Calculated properties

Task: estimate the HSE06 on r2SCAN geometries result for an O atom (bonded to 1 In, 1 Ga and 2 Zn; 3.15 Å from the defect) at an O vacancy holding one H (charge -1; as H on metal; the missing O was bonded to 1 In, 1 Ga and 2 Zn; nearest metals Zn at 1.6 Å, Zn at 1.9 Å, Ga at 2.2 Å, In at 2.6 Å and Ga at 3.0 Å) in InGaZnO4 (amorphous, quench rate = 3 K/ps) (remark: such values missed their lab check; a learned potential made the glass; metals trap two of the electrons, and in HSE06 such forms are almost never as stable as charge +1).
Answer: quadrupole coupling C_Q of ¹⁷O -1.74 MHz